Q: What does transition-state theory on ωB97M-V//r2SCAN+rVV10 give for H2 adsorbed on a-Ta2O5 (4.7 OH nm⁻²) bearing Ru(chd)(CO)2* from Ru(chd)(CO)3 → Ru(chd)(CO)2* + CO (A = 1.27 nm², P = 10 Pa) (remark: not checked against measurements; one patch of a glass that a learned potential made; the precursor's own reaction is doubtful; the slab has a lower form)?
A: The log₁₀ of the equilibrium fractional surface coverage of the undissociated molecule at 250 °C, reactions excluded is -7.3.